First-principles data

* Na3GaCr3O8 in R-3m: r2SCAN+U net magnetization 0.53 μB per atom
* C2NSe3Zr6 in C2/m, #12: DFT-r2SCAN Bader volume averaged over Zr sites 13.3 Å3, Bader volume averaged over C sites 15.2 Å3, Bader volume averaged over N sites 13.6 Å3, Bader volume averaged over Se sites 24.6 Å3
* La4Pd3Rh in Pmm2, #25: DFT-r2SCAN La 5d orbital occupancy per atom 2.1, La 5d-band center vs. E_F (occupied states) -2.21 eV, La 4f orbital occupancy per atom 0.2, La 4f-band center vs. E_F (occupied states) -2.21 eV, Rh 4d orbital occupancy per atom 8.4, Rh 4d-band center vs. E_F (occupied states) -2.32 eV
* K4O4Rh in C2/m, #12: DFT-r2SCAN shortest Rh–O distance 1.91 Å, shortest K–O distance 2.64 Å